r²SCAN predicts that La3YSc4Sb4 (I4mm) has a density of states within about 0.4 eV of the Fermi level of 0.973 states/eV per atom, a highest zone-centre vibration of the computed cell of 237.5 cm⁻¹ and an energy of mixing from YScSb and LaScSb in the P4/nmm structure of 12.87 meV/atom.